{"formula": "tetragonal dimanganese boride", "sg": "#140", "xc": "PBEsol+DMFT at 600 K with a fixed double counting", "magnetic-ion character at the poorer band edge in DMFT, set to 0 if gapless or if a wide band determines the gap [%]": 0.00}